| compound | symmetry | system | method | remark | result |
|---|---|---|---|---|---|
| Al5Co | I4/mcm, no. 140 | - | r2SCAN+rVV10 | - | average volume per atom 15.2 Å³ per atom |
| ZrNb4 | C2/m | on the lattice of TiNb4 | PET-OMat-S (machine-learned potential) | without LO-TO splitting | ω_max(Γ) 190 cm^-1 |